Task: estimate the RPBE on rescaled r2SCAN geometries result for a free-standing wire, 0.84 nm across and running along [001], of orthorhombic rhodium monosilicide (RhSi) (space group No. 62) (26 atoms per repeat, as Rh13Si13, 300 K, current along the wire) (remark: not checked against measurements; partly reconstructed from the ideal cut).
Answer: ballistic conductance for a Fermi level shift of -0.2 eV 2.54 G₀, ballistic conductance for a Fermi level shift of -0.1 eV 2.87 G₀, ballistic conductance for a Fermi level shift of +0.1 eV 2.00 G₀ and ballistic conductance for a Fermi level shift of +0.2 eV 1.21 G₀

Task: estimate the r2SCAN result for a free-standing wire, 0.99 nm across and running along [10-10], of trigonal Cu2Al3 (space group No. 164) (38 atoms per repeat, as Al22Cu16, 300 K, current along the wire) (remark: not checked against measurements; magnetic here, unlike the bulk, perhaps spuriously; another spin state competes).
Answer: ballistic conductance for a Fermi level shift of -0.2 eV 3.27 G₀, ballistic conductance for a Fermi level shift of -0.1 eV 3.69 G₀, ballistic conductance for a Fermi level shift of +0.1 eV 3.64 G₀ and ballistic conductance for a Fermi level shift of +0.2 eV 3.75 G₀

Q: What does r2SCAN give for a free-standing wire, 1.5 nm across and running along [100], of tetragonal Os2Al3 (space group No. 139) (40 atoms per repeat, as Al24Os16, 300 K, current along the wire) (remark: not checked against measurements; magnetic here, unlike the bulk, perhaps spuriously; functionals differ widely on its moments; its moments gain little, and may vanish with more k-points)?
A: The Sharvin conductance is 13.5 G₀, the ballistic electrical conductance divided by cross-section area is 0.593 ×10¹⁵ S/m², the per-area ballistic conductance ratio (G/A)/(G/A)_bulk is 1.11, the electrical conductivity normalized to the bulk value for the same constant relaxation time is 0.802 and the ratio of majority-spin to total ballistic conductance is 50 %.

Q: What does PBEsol on rescaled r2SCAN geometries give for a free-standing wire, 0.79 nm across and running along [110], of cubic osmium monosilicide (OsSi) (space group No. 221) (16 atoms per repeat, as Os8Si8, 300 K, current along the wire) (remark: not checked against measurements)?
A: The ballistic conductance for a Fermi level shift of -0.2 eV is 7.62 G₀, the ballistic conductance for a Fermi level shift of -0.1 eV is 6.67 G₀, the ballistic conductance for a Fermi level shift of +0.1 eV is 5.71 G₀ and the ballistic conductance for a Fermi level shift of +0.2 eV is 5.30 G₀.

Task: estimate the PBEsol result for a free-standing 0.99 nm diameter [110] nanowire of Co (space group Fm-3m) (18 atoms per repeat, 300 K, current along the wire) (remark: not checked against measurements; a lower magnetic state may have been missed).
Answer: ballistic conductance for a Fermi level shift of -0.2 eV 14.2 G₀, ballistic conductance for a Fermi level shift of -0.1 eV 13.5 G₀, ballistic conductance for a Fermi level shift of +0.1 eV 14.2 G₀ and ballistic conductance for a Fermi level shift of +0.2 eV 13.9 G₀

Task: estimate the PBEsol on rescaled r2SCAN geometries result for a free-standing wire, 1.36 nm across and running along [100], of orthorhombic titanium disilicide (TiSi2) (space group No. 63) (36 atoms per repeat, as Ti12Si24, 300 K, current along the wire) (remark: not checked against measurements; functionals differ widely on its moments; its moments gain little, and may vanish with more k-points).
Answer: Sharvin conductance 9.09 G₀, ballistic electrical conductance divided by cross-section area 0.492 ×10¹⁵ S/m², per-area ballistic conductance ratio (G/A)/(G/A)_bulk 1.30, electrical conductivity normalized to the bulk value for the same constant relaxation time 0.713 and ratio of majority-spin to total ballistic conductance 50 %

Task: estimate the PBEsol on rescaled r2SCAN geometries result for a free-standing wire, 0.81 nm across and running along [0001], of trigonal Pt2Al3 (space group No. 164) (17 atoms per repeat, as Al10Pt7, 300 K, current along the wire) (remark: not checked against measurements).
Answer: ballistic conductance for a Fermi level shift of -0.2 eV 4.07 G₀, ballistic conductance for a Fermi level shift of -0.1 eV 2.88 G₀, ballistic conductance for a Fermi level shift of +0.1 eV 6.42 G₀ and ballistic conductance for a Fermi level shift of +0.2 eV 6.15 G₀

Q: What does r2SCAN give for a free-standing wire, 1.14 nm across and running along [110], of cubic platinum dialuminide (PtAl2) (space group No. 225) (25 atoms per repeat, as Al16Pt9, 300 K, current along the wire) (remark: not checked against measurements)?
A: The Sharvin conductance is 8.48 G₀, the ballistic electrical conductance divided by cross-section area is 0.641 ×10¹⁵ S/m², the per-area ballistic conductance ratio (G/A)/(G/A)_bulk is 0.720 and the electrical conductivity normalized to the bulk value for the same constant relaxation time is 0.414.

Q: What does r2SCAN give for a free-standing wire, 0.45 nm across and running along [10-10], of hexagonal tantalum disilicide (TaSi2) (space group No. 180) (9 atoms per repeat, as Ta3Si6, 300 K, current along the wire) (remark: not checked against measurements; partly reconstructed from the ideal cut)?
A: The Sharvin conductance is 1.98 G₀, the ballistic electrical conductance divided by cross-section area is 0.979 ×10¹⁵ S/m², the per-area ballistic conductance ratio (G/A)/(G/A)_bulk is 2.75 and the electrical conductivity normalized to the bulk value for the same constant relaxation time is 3.29.

Q: What does PBEsol + non-self-consistent spin-orbit coupling on rescaled r2SCAN geometries give for a free-standing wire, 0.93 nm across and running along [001], of orthorhombic palladium monosilicide (PdSi) (space group No. 62) (28 atoms per repeat, as Pd14Si14, 300 K, current along the wire) (remark: not checked against measurements; partly reconstructed from the ideal cut)?
A: The Sharvin conductance is 1.99 G₀, the ballistic electrical conductance divided by cross-section area is 0.231 ×10¹⁵ S/m², the per-area ballistic conductance ratio (G/A)/(G/A)_bulk is 0.501 and the electrical conductivity normalized to the bulk value for the same constant relaxation time is 0.206.

Q: What does r2SCAN give for a free-standing wire, 0.48 nm across and running along [0001], of hexagonal niobium disilicide (NbSi2) (space group No. 180) (8 atoms per repeat, as Nb3Si5, 300 K, current along the wire) (remark: not checked against measurements; partly reconstructed from the ideal cut; another spin state competes)?
A: The ballistic conductance for a Fermi level shift of -0.2 eV is 0.959 G₀, the ballistic conductance for a Fermi level shift of -0.1 eV is 0.999 G₀, the ballistic conductance for a Fermi level shift of +0.1 eV is 1.31 G₀ and the ballistic conductance for a Fermi level shift of +0.2 eV is 2.76 G₀.

Q: What does PBEsol on rescaled r2SCAN geometries give for a free-standing wire, 1.15 nm across and running along [2-1-10], of trigonal Ni2Al3 (space group No. 164) (31 atoms per repeat, as Al19Ni12, 300 K, current along the wire) (remark: not checked against measurements)?
A: The Sharvin conductance is 6.02 G₀, the ballistic electrical conductance divided by cross-section area is 0.446 ×10¹⁵ S/m², the per-area ballistic conductance ratio (G/A)/(G/A)_bulk is 0.749 and the electrical conductivity normalized to the bulk value for the same constant relaxation time is 0.491.

Task: estimate the r2SCAN result for a free-standing wire, 0.6 nm across and running along [100], of cubic cobalt disilicide (CoSi2) (space group No. 225) (12 atoms per repeat, as Co4Si8, 300 K, current along the wire) (remark: not checked against measurements; partly reconstructed from the ideal cut; magnetic here, unlike the bulk, perhaps spuriously; another spin state competes; another spin state is nearly tied, and may conduct very differently; gapped, so only thermal carriers conduct and the value is very unsure).
Answer: Sharvin conductance 0.0335 G₀, ballistic electrical conductance divided by cross-section area 0.0092 ×10¹⁵ S/m², per-area ballistic conductance ratio (G/A)/(G/A)_bulk 0.0116 and electrical conductivity normalized to the bulk value for the same constant relaxation time 0.0017

Task: estimate the RPBE on rescaled r2SCAN geometries result for a free-standing 0.45 nm diameter [0001] nanowire of Al3Ir (space group P63/mmc) (8 atoms per repeat, as Al6Ir2, 300 K, current along the wire) (remark: not checked against measurements; partly reconstructed from the ideal cut; run without spin, though it may be magnetic).
Answer: Sharvin conductance 2.26 G₀, ballistic electrical conductance divided by cross-section area 1.08 ×10¹⁵ S/m², per-area ballistic conductance ratio (G/A)/(G/A)_bulk 2.88 and electrical conductivity normalized to the bulk value for the same constant relaxation time 3.48

Task: estimate the RPBE on rescaled r2SCAN geometries result for a free-standing wire, 0.57 nm across and running along [111], of cubic OsAl (space group No. 221) (10 atoms per repeat, as Al5Os5, 300 K, current along the wire) (remark: not checked against measurements; partly reconstructed from the ideal cut; functionals differ widely on its moments).
Answer: Sharvin conductance 2.21 G₀, ballistic electrical conductance divided by cross-section area 0.645 ×10¹⁵ S/m², per-area ballistic conductance ratio (G/A)/(G/A)_bulk 0.476, electrical conductivity normalized to the bulk value for the same constant relaxation time 0.206 and ratio of majority-spin to total ballistic conductance 51 %

Q: What does RPBE on rescaled PBEsol geometries give for a free-standing 0.99 nm diameter [110] nanowire of Ni (space group Fm-3m) (18 atoms per repeat, 300 K, current along the wire) (remark: not checked against measurements)?
A: The Sharvin conductance is 14.7 G₀, the ballistic electrical conductance divided by cross-section area is 1.42 ×10¹⁵ S/m², the per-area ballistic conductance ratio (G/A)/(G/A)_bulk is 0.814, the electrical conductivity normalized to the bulk value for the same constant relaxation time is 0.833 and the ratio of majority-spin to total ballistic conductance is 41 %.

Q: What does PBEsol on rescaled r2SCAN geometries give for a free-standing 0.93 nm diameter [110] nanowire of TiAl (space group P4/mmm) (indices of the four-atom cell, 12 atoms per repeat, as Al6Ti6, 300 K, current along the wire) (remark: not checked against measurements; a lower magnetic state may have been missed)?
A: The Sharvin conductance is 4.59 G₀, the ballistic electrical conductance divided by cross-section area is 0.525 ×10¹⁵ S/m², the per-area ballistic conductance ratio (G/A)/(G/A)_bulk is 0.592, the electrical conductivity normalized to the bulk value for the same constant relaxation time is 0.283 and the fraction of the ballistic conductance carried by the more conductive spin channel is 50 %.

Q: What does r2SCAN give for a free-standing 0.61 nm diameter [010] nanowire of Ru2Si (space group Pnma) (9 atoms per repeat, as Ru6Si3, 300 K, current along the wire) (remark: not checked against measurements; magnetic here, unlike the bulk, perhaps spuriously; a lower magnetic state may have been missed)?
A: The Sharvin conductance is 2.09 G₀, the ballistic electrical conductance divided by cross-section area is 0.555 ×10¹⁵ S/m², the per-area ballistic conductance ratio (G/A)/(G/A)_bulk is 0.736, the electrical conductivity normalized to the bulk value for the same constant relaxation time is 0.925 and the ratio of majority-spin to total ballistic conductance is 52 %.

Q: What does PBEsol + non-self-consistent spin-orbit coupling on rescaled r2SCAN geometries give for a free-standing wire, 0.59 nm across and running along [001], of tetragonal ditungsten nitride (W2N) (space group No. 141) (18 atoms per repeat, as W12N6, 300 K, current along the wire) (remark: not checked against measurements; functionals differ widely on its moments)?
A: The Sharvin conductance is 1.05 G₀, the ballistic electrical conductance divided by cross-section area is 0.298 ×10¹⁵ S/m², the per-area ballistic conductance ratio (G/A)/(G/A)_bulk is 0.421 and the electrical conductivity normalized to the bulk value for the same constant relaxation time is 0.115.

Task: estimate the RPBE on rescaled r2SCAN geometries result for a free-standing wire, 0.49 nm across and running along [001], of orthorhombic Cu3Al (space group No. 59) (with the a axis shorter than b, 7 atoms per repeat, as Al2Cu5, 300 K, current along the wire) (remark: not checked against measurements; partly reconstructed from the ideal cut; run without spin, though it may be magnetic).
Answer: Sharvin conductance 2.89 G₀, ballistic electrical conductance divided by cross-section area 1.13 ×10¹⁵ S/m², per-area ballistic conductance ratio (G/A)/(G/A)_bulk 1.21 and electrical conductivity normalized to the bulk value for the same constant relaxation time 0.663

Task: estimate the RPBE on rescaled r2SCAN geometries result for a free-standing 2.15 nm diameter [110] nanowire of Ir (space group Fm-3m) (69 atoms per repeat, 300 K, current along the wire) (remark: not checked against measurements).
Answer: ballistic conductance for a Fermi level shift of -0.2 eV 69.3 G₀, ballistic conductance for a Fermi level shift of -0.1 eV 72.7 G₀, ballistic conductance for a Fermi level shift of +0.1 eV 67.0 G₀ and ballistic conductance for a Fermi level shift of +0.2 eV 67.8 G₀

Q: What does PBEsol on rescaled r2SCAN geometries give for a free-standing wire, 0.82 nm across and running along [100], of orthorhombic hafnium disilicide (HfSi2) (space group No. 63) (12 atoms per repeat, as Hf4Si8, 300 K, current along the wire) (remark: not checked against measurements; partly reconstructed from the ideal cut)?
A: The ballistic conductance for a Fermi level shift of -0.2 eV is 3.58 G₀, the ballistic conductance for a Fermi level shift of -0.1 eV is 3.39 G₀, the ballistic conductance for a Fermi level shift of +0.1 eV is 2.99 G₀ and the ballistic conductance for a Fermi level shift of +0.2 eV is 3.00 G₀.

Task: estimate the PBEsol + non-self-consistent spin-orbit coupling on rescaled r2SCAN geometries result for a free-standing wire, 0.97 nm across and running along [110], of tetragonal Al3Hf (space group No. 139) (D022 structure, 24 atoms per repeat, as Al18Hf6, 300 K, current along the wire) (remark: not checked against measurements).
Answer: Sharvin conductance 3.74 G₀, ballistic electrical conductance divided by cross-section area 0.395 ×10¹⁵ S/m², per-area ballistic conductance ratio (G/A)/(G/A)_bulk 0.865 and electrical conductivity normalized to the bulk value for the same constant relaxation time 0.322